Simulation summary

* LiCuInAlTe4 in I-4, tetragonal, +3% [110] uniaxial strain: DFT-PBEsol (remark: without LO-TO splitting) highest Γ-point phonon frequency 354 cm⁻¹